{"compound": "ordered InSe0.75S0.25", "space_group": "#31", "system": "nanosheet, 1-layer-thick film", "method": "HSE06@PBE", "calculated direct gap Eg,dir [eV]": 2.455}
{"compound": "SnGeSi", "space_group": "Cm", "system": "(010) surface, 6.2 Å film, hydrogen-capped", "method": "revPBE+D3(BJ)", "electron affinity [eV]": 3.22}
{"compound": "ordered TiNCl0.75Br0.25", "space_group": "#42", "system": "nanosheet, 2 monolayers", "method": "r2SCAN+D3(BJ)", "remark": "doubtful", "E_vac − E_VBM [eV]": 6.79}
{"compound": "Co2Fe2Mn", "space_group": "#12", "method": "DFT-PBE", "N(E) within ~0.2 eV of EF [states/eV per atom]": 0.856, "spin polarization near EF [%]": 7.90, "largest atomic spin magnetic moment [μ_B]": 2.870}